Q: What does r2SCAN+rVV10 give for orthorhombic Sc4GeBr6 [Pbam, #55]?
A: The plasma frequency ω_p is 1.72 eV, the root-mean-square Fermi velocity is 2.84 ×10⁵ m/s, the bulk resistivity × electron mean free path is 50.3 ×10⁻¹⁶ Ω m², the lowest plasma frequency ω_p is 0.54 eV, the maximum Drude plasma frequency is 2.88 eV and the product of resistivity and electron mean free path along the most favourable axis is 18.7 ×10⁻¹⁶ Ω m².